DFT results

Crystal & Space group & Theory & Result \\
\hline
yttrium nickel silicide YNiSi & I4₁md, #109 & HISS & average DOS within approximately ±0.4 eV of the Fermi level 0.458 states/eV per atom \\
Co₃Cu₄ intermetallic & R3̄m, #166 & LDA & average DOS within approximately ±0.4 eV of the Fermi level 0.999 states/eV per atom; spin polarization P close to the Fermi level -58.38 %; max. atomic spin moment m_s 1.499 μ_B \\